Formula	Space group	Method	Theoretical E_g^dir [eV]
BiSbS3	C2	DFT (LDA)	1.077